Computed values

| Crystal | Symmetry | Functional | Resistivity times mean free path along worst axis [×10⁻¹⁶ Ω m²] |
|---|---|---|---|
| Ti6NSe2 | C2/m | r2SCAN | 28.2 |